First-principles data

Calculations on I on C's site in 4H-SiC (P63mc) (4H polytype, hexagonal (h) C site, charge +3, no free-carrier scattering, 1e20 defects/cm³, averaged over directions) with r2SCAN + T-matrix and Boltzmann transport (remark: this method missed its lab check on dopants that give free carriers; the defect's scattering is probably a little low) yield a drop in κ_lat at T = 300 K of 68 % and a defect-induced thermal resistivity at 300 K of 4.9 m K/kW.